Calculated properties

crystal; space group; system; method; remark; result
polar orthorhombic (Pca21) ZrO2 with Al on 12.5% of the cation sites, Si on 6.25% of the cation sites and compensating vacancies on 3.12% of the O sites; -; stress-free, one quasi-random Zr26Al4Si2O62 cell; r²SCAN; "not checked against measurements; the polar phase is strongly distorted; uncertain, as one strain is very soft"; "Hill bulk modulus 150 GPa; Hill shear modulus 50 GPa"
reduced-density amorphous InGaZnO₄ (ρ = 5.53 g cm⁻³); -; Zn atom (bonded to 4 O at 1.91 to 2.09 Å), non-defective cell, melt-quench realization 2; r²SCAN; "such values missed their lab check; a learned potential made the glass"; "quadrupole coupling C_Q of ⁶⁷Zn 24.0 MHz; field-gradient asymmetry η 0.42"
Ru6 cluster on Mo(110); -; best structure from the search, no reaction with the substrate; r2SCAN+rVV10; this method missed its lab check; "binding energy per atom against isolated adatoms (positive if bound) 0.08 eV; energy to detach one atom as an isolated adatom 0.04 eV; energy per atom relative to the bulk metal 0.38 eV; binding energy per atom against free atoms (positive if bound) 6.29 eV; energy to split into adsorbed clusters of 4 and 2 atoms 0.18 eV; energy to split into adsorbed clusters of 3 and 3 atoms 0.15 eV"
(101̄0) surface of fluorinated wurtzite-type ZnO, 11.9 F atoms/nm²; -; reaction Zn(OCH3)2* → Zn vacancy + Zn(OCH3)2(g) at a top Zn atom (originally bonded to 4 F and 1 O), cell area 1.34 nm²; RPBE//r2SCAN+rVV10; "not checked against measurements; the surface is metastable, as it has a lower form"; desorption energy of the etch product 1.37 eV
the reaction Ru(C6H6)(tmm)* + O* → Ru(C6H6)* + CH2C(CH2)CH2O* on Ru(0001); -; tmm: trimethylenemethane; rev-vdW-DF2; this method puts whole depositions too far uphill; reaction energy (each species adsorbed separately) -1.55 eV
NiPdAs; P-62m; r2SCAN structure; r2SCAN + SOC; -; "product ρλ of resistivity and mean free path (constant mean free path, along a) 13.5 ×10⁻¹⁶ Ω m²; product ρλ of resistivity and mean free path (constant mean free path, along c) 12.3 ×10⁻¹⁶ Ω m²; product ρλ of resistivity and mean free path (constant mean free path, from the conductivity's mean over directions) 13.0 ×10⁻¹⁶ Ω m²"
rutile-phase TiO₂ containing 1 Sr in place of Ti and 2 F in place of O per 16 formula units; -; lowest-energy configuration in the search, zero-stress geometry, symmetry P1, a ≤ b along the parent rutile axes; LDA; "not checked against measurements; the rutile cell can't hold a distortion that may lower it"; "lattice constant a 4.586 Å; lattice constant b 4.595 Å; lattice constant c 2.975 Å; volume per formula unit 31.34 Å³; largest deviation of a cell angle from 90° 0.6 degrees"
SiBr₃CH₃ adsorbed on the Si-terminated C54 TiSi₂(111) surface; -; -; r2SCAN+rVV10//rev-vdW-DF2; the same calculation in rev-vdW-DF2 missed its lab check; "adsorption energy (negative if bound) -0.48 eV; formation energy (against CH4(g), SiH4(g), HBr(g) and H2(g)) -2.83 eV"
Mo-substituted PtSi(011) (Si-terminated, one Si → Mo, site depth 1.9 Å); -; shortest axis b, longest axis c; RPBE on rescaled rev-vdW-DF2 geometries; the same calculation in rev-vdW-DF2 missed its lab check on pure metals; "substitution energy (Mo taken from solid Mo, Si returned to solid Si) 2.43 eV; segregation energy (from the like site 5.1 Å deep, negative if this site is favored) -0.61 eV"
ClF₃ on the (001) face of fluorinated monoclinic HfO₂ with 7.6 bridging F/nm²; -; coverage 0.95 per nm², reacted: split into F2Cl (on O) and F (on Hf), 1 Cl-F bond opened; RPBE-D3//r2SCAN+rVV10; "not checked against measurements; one of several forms of this termination; the surface is metastable, as it has a lower form; other products may be lower"; reactive adsorption energy from the gas (negative if exothermic) -1.27 eV
alpha-cristobalite SiO₂ (101) surface carrying 4.9 × 10¹⁴ single silanols/cm²; -; "band of the rock of CH3 bonded to C (mixed with the C-C stretch of CH2 bonded to C and Si; skeletal bend at Si bonded to C, two Cl and O; the lower in wavenumber of 2 such; one mode per cell) at the reacting site after the step O-H* + Si(nPr)Cl3 → O-Si(nPr)Cl2* + HCl, simulation cell of 1.6 nm²"; GGA-PBEsol; "such values missed their lab check in r2SCAN+rVV10; the product may have lower forms"; harmonic wavenumber 890 cm-1
gas-phase dissociation SeCl(SMe)⁻ → Se(SMe) + Cl⁻; -; -; ωB97M-V//ωB97X-D3(BJ); not checked against measurements; dissociation energy at 0 K 0.46 eV